First-principles data

1. ZrCp2 adsorbed on Al-terminated D023-ZrAl3(110): rev-vdW-DF2 shortest adsorbate-to-substrate Zr–Al bond distance 2.86 Å, shortest adsorbate-to-substrate C–Al bond distance 2.29 Å, r_max(Zr–C), adsorbate-internal bonds 2.85 Å, longest C-C bond length in the adsorbate 1.44 Å